First-principles data

crystal & symmetry & system & method & remark & result \\
\hline
In2Al & Fddd, no. 70 & (010) slab, 9.7 Å film & HISS & doubtful: it includes the strain energy of another functional's geometry & surface energy γ 0.53 J/m2 \\
LaPtAs & P6_3/mmc, no. 194 & Al_Pt, 1 in 8 & r2SCAN+D3(BJ) & - & substitution energy E_sub 2.08 eV \\